First-principles data

LDA run on TiSn3S4Se4 [C2] finished: calculated energy gap between occupied and unoccupied states = 0.000 eV
LDA run on ClGa [C2/m, #12], neutral gallium self-interstitial (Ga_i), 32-atom supercell finished: calculated energy gap between occupied and unoccupied states = 0.000 eV
PBEsol run on stannite-type CdCu2SiTe4, substitutional manganese impurity at the copper site (Mn_Cu), on 1 of 8 sublattice sites (remark: doubtful: the moment doesn't fit the electron count, so bands are partly filled on this k-mesh) finished: calculated energy gap between occupied and unoccupied states = 0.000 eV, calculated largest E_g near the Fermi energy = 0.291 eV
r²SCAN run on AlFe2Mn [I4/mmm, #139] finished: calculated energy gap between occupied and unoccupied states = 0.000 eV
LDA run on hexagonal GeSb4Te7 [P-3m1, #164], substitutional zinc impurity at the germanium site (Zn_Ge), on 1 of 4 sublattice sites finished: calculated energy gap between occupied and unoccupied states = 0.114 eV
PBEsol+SOC run on H5K3Pt [P4/mbm, #127], substitutional iron impurity at the platinum site (Fe_Pt), on 1 of 4 sublattice sites finished: calculated energy gap between occupied and unoccupied states = 0.536 eV
HSE06 run on MoTe8VW2 [P3m1, #156], substitutional antimony impurity at the tellurium site (Sb_Te) (site 3 of 8), on 1 of 24 sublattice sites (remark: doubtful: the moment doesn't fit the electron count, so bands are partly filled on this k-mesh) finished: calculated energy gap between occupied and unoccupied states = 0.000 eV, net spin magnetic moment per cell = 5 μ_B, maximum local spin moment = 1.927 μ_B
r2SCAN0 run on F4MnZn [Pnc2, #30], neutral fluorine-site vacancy (V_F) (next to 1 Mn and 2 Zn), 24-atom supercell (remark: not the ground state) finished: calculated energy gap between occupied and unoccupied states = 2.161 eV, net spin magnetic moment per cell = 19 μ_B, maximum local spin moment = 4.484 μ_B
LDA run on Ge6SSe3Te2 [P3m1, #156], neutral tellurium-site vacancy (V_Te) (site 2 of 2), 36-atom supercell finished: calculated energy gap between occupied and unoccupied states = 0.000 eV
HSE06 run on B2PSb [R3m, #160], neutral fluorine interstitial defect (F_i), 32-atom supercell finished: calculated energy gap between occupied and unoccupied states = 0.000 eV
LDA+U run on 2H-MoS2 [P6_3/mmc, #194], substitutional lanthanum impurity at the molybdenum site (La_Mo), on 1 of 8 sublattice sites finished: calculated energy gap between occupied and unoccupied states = 0.000 eV
HSE06 run on Ge4NiPtRu2 [Pm, #6] finished: calculated energy gap between occupied and unoccupied states = 0.020 eV
LDA (VWN) run on Bi3S2Te [P-3m1, #164] finished: calculated energy gap between occupied and unoccupied states = 0.000 eV
BLYP run on BaO6RuSb [P312, #149] finished: calculated energy gap between occupied and unoccupied states = 0.000 eV
HSE06 run on 2H-Se2W, substitutional platinum impurity at the tungsten site (Pt_W), 25% Pt-doped finished: calculated energy gap between occupied and unoccupied states = 0.000 eV
HSE06 run on Ga2In6Se7Te, neutral gallium antisite on the selenium site (Ga_Se) (site 4 of 7) in a sheet, 32-atom supercell finished: calculated energy gap between occupied and unoccupied states = 0.000 eV